Computed values

Zr2TaSi2 (space group P4/mbm)
functional: isotropic Eliashberg theory in r2SCAN
isotropic Eliashberg Tc (r2SCAN): 0.0 K